Simulation summary

Formula & Symmetry & Theory & Density of states within about 0.2 eV of the Fermi level [states/eV per atom] \\
\hline
ordered Zr$_{1.5}$Ti$_{0.5}$NbGe$_{2}$ & Amm2 & HISS+SOC & 0.327 \\